{"compound": "tetragonal C5NbZr4", "space_group": "#87", "method": "SevenNet-l3i5 (machine-learned potential)", "bulk modulus [GPa]": 232}